Hf4SSe7 (space group P3m1) by PBEsol (remark: doubtful: it includes the strain energy of another functional's geometry) -> formation energy -1.36 eV/atom
RuPtNi₂Ge₄ (space group Pm) by PET-OMat-S (machine-learned potential) -> formation energy -0.32 eV/atom
LaYO₃ (space group P3m1) by revPBE -> formation energy -3.28 eV/atom
In₂GaP₃ (space group I4̄m2) by LDA -> formation energy -0.27 eV/atom